Computed values

Compound	Case	Functional	E_vac − E_VBM [eV]
(001) tetragonal gamma-LiAlO2 surface	6.3 Å thick layer	DFT-PBE	6.44